DFT results

formula  space group  functional  result
tetragonal AlPSe4  I-4  MACE-MPA-0 (machine-learned potential)  arithmetic mean of the Voigt and Reuss shear moduli 10.81 GPa; Young's modulus (Voigt–Reuss–Hill average) 27.02 GPa; C11 33.22 GPa; C12 3.27 GPa; C13 15.73 GPa; C33 28.40 GPa
tetragonal CaHfNi2  P4/mmm  PET-OMat-S (machine-learned potential)  arithmetic mean of the Voigt and Reuss shear moduli 35.28 GPa; Young's modulus (Voigt–Reuss–Hill average) 91.03 GPa; C11 125.7 GPa; C12 64.45 GPa; C13 37.22 GPa; C33 124.7 GPa
cubic MgScZnNi  F-43m  PET-OMat-S (machine-learned potential)  arithmetic mean of the Voigt and Reuss shear moduli 31.87 GPa; Young's modulus (Voigt–Reuss–Hill average) 84.55 GPa; C11 104.8 GPa; C12 69.42 GPa; C44 47.28 GPa; Poisson's ratio (Voigt–Reuss–Hill average) 0.327
monoclinic Ca3Cd2P4  C2/m  SevenNet-0 (machine-learned potential)  arithmetic mean of the Voigt and Reuss shear moduli 18.98 GPa; Young's modulus (Voigt–Reuss–Hill average) 50.99 GPa; Poisson's ratio (Voigt–Reuss–Hill average) 0.344; polycrystalline P-wave velocity 4.570 km s⁻¹; aggregate shear-wave velocity V_S 2.232 km s⁻¹; θ_D from elastic constants 263.6 K